First-principles data

Crystal, Space group, Case, Theory, Remark, Result
In8P5As2Sb, Amm2, "neutral H interstitial, 32-atom cell", hybrid DFT (HSE06), -, calculated widest band gap in the vicinity of the Fermi level 0.659 eV; calculated ε(lowest unoccupied) − ε(highest occupied) 0.000 eV
GaPdSc(001) surface, Pnma, 15.0 Å thick film, DFT (LDA), doubtful: it includes the strain energy of another functional's geometry, surface energy 2.06 J/m2
Fe₇Mn(100) surface, I4/mmm, 3.9 Å thick film, HISS, -, calculated band gap Eg 0.00 eV
SrPd2Al, R-3m, -, PET-OMat-S (machine-learned potential), -, minimum optical phonon frequency ω_min at the Γ point (imaginary modes negative) 78.66 1/cm
Hg₃CdSTe₃, Pmm2, "silver atom occupying a cadmium lattice site (Ag_Cd), 1 out of 4", r²SCAN+D4, doubtful: it includes the strain energy of another functional's geometry, ΔE_sub 1.42 eV
SnW₂TaS₈, -, "phosphorus atom occupying a sulfur lattice site (P_S) (next to 3 W) in a sheet, 1 out of 32", r²SCAN+SOC, -, electronic density of states near the Fermi level (within about 0.4 eV) 0.281 states/eV per atom
Pd₂Se₃(0001) surface, R3̄c, 8.2 Å thick film, OFR2, doubtful: it includes the strain energy of another functional's geometry, surface energy 0.35 J/m2
InCu3Au4Sn4, C2/m, -, DFT-PBEsol, -, volume 19.0 Å3/atom